Calculated properties

Compound & Symmetry & Case & Functional & Free-carrier plasma frequency ω$_{p}$ [eV] \\
\hline
Ta$_{2}$W$_{5}$Ru & P4/mmm & wavelength: 633, thickness: 10 & PBE, from the optical spectrum & 4.50 \\
KBaTa$_{2}$O$_{6}$ & Fm$\bar{3}$m & - & r²SCAN, from the optical spectrum & 3.95 \\
ThTe & Pm-3m & - & r²SCAN, from the optical spectrum & 4.32 \\
Ba2Sb & I4/mmm & - & r²SCAN, from the optical spectrum & 1.97 \\
MgWB4 & P6/mmm & - & r²SCAN, from the optical spectrum & 5.18 \\
Li$_{2}$HgGa & F$\bar{4}$3m & - & r²SCAN, from the optical spectrum & 7.07 \\
Sr$_{2}$AgSi$_{3}$ & Fmmm & - & r²SCAN, from the optical spectrum & 1.55 \\
SrIn$_{6}$ & P4/nbm & - & r²SCAN, from the optical spectrum & 3.77 \\
Ca$_{2}$GaSiC$_{6}$ & R3m & - & r²SCAN, from the optical spectrum & 3.84 \\
Lu$_{4}$S$_{5}$ & I4/m & - & r²SCAN, from the optical spectrum & 4.35 \\
LuNiBN & P4/nmm & - & r²SCAN, from the optical spectrum & 4.45 \\
SrI$_{2}$F & P4/nmm & - & r²SCAN, from the optical spectrum & 4.30 \\
YPt$_{2}$Al$_{2}$ & I4/mmm & wavelength: 633, thickness: 10 & PBE, from the optical spectrum & 6.02 \\
CaYAu2 & Fm-3m & wavelength: 633, thickness: 10 & PBE, from the optical spectrum & 5.85 \\
Zr3Te2 & I4/mmm & - & r²SCAN+rVV10, from the optical spectrum & 2.97 \\
LuMgPd$_{2}$ & P4/mmm & wavelength: 633, thickness: 10 & PBEsol, from the optical spectrum & 6.17 \\
Mo$_{3}$Si$_{4}$ & I4/mmm & wavelength: 1550, thickness: 10 & PBEsol, from the optical spectrum & 2.36 \\
MgIrSb & F$\bar{4}$3m & - & r²SCAN, from the optical spectrum & 6.51 \\
NbPdSi & Pnma & - & r²SCAN, from the optical spectrum & 2.82 \\
LiZnGa & P6$_{3}$/mmc & - & r²SCAN, from the optical spectrum & 7.07 \\
LiCuS4 & P21/c & - & r²SCAN, from the optical spectrum & 3.35 \\
Y$_{2}$TlC & P6$_{3}$/mmc & - & r²SCAN+rVV10, from the optical spectrum & 3.17 \\
ZrP$_{2}$ & Pnma & - & r²SCAN, from the optical spectrum & 2.25 \\
BaMgTa$_{2}$O$_{6}$ & R3 & wavelength: 633, thickness: 200 & PBEsol, from the optical spectrum & 3.26 \\